Simulation summary

Compound; Case; Functional; Length of the new Zr-Si bond in the product [Å]; Length of the new Cl-Si bond in the product [Å]
bare Si(100), with buckled dimers (p(2×2)); reaction ZrCl4 → ZrCl3* + Cl* (dissociative adsorption), 1.18 nm² cell; r2SCAN+rVV10; 2.67; 2.08